First-principles data

* intergranular diffusion of hydrogen along the Σ5(210)[001] symmetrical tilt boundary of bcc tungsten: r2SCAN (remark: this method missed its lab check) energy difference between substitutional H and the most stable state of H there 0.50 eV, excess energy of H on an interstitial site over the most favorable H configuration there 0.00 eV